r2SCAN meta-GGA gives Mn at the (21-31) twin boundary in hcp Ru (one solute atom per 0.93 nm²) (remark: not checked against measurements; the host has moments that may be an artifact) an E_seg^FS (substitutional site in bulk Ru → as-cleaved surface site, negative = bound) of -1.17 eV.